DFT (PBEsol) predicts that Mg3Zn2Se5 (space group R-3m) has a cell volume per atom of 19.5 Å3/atom.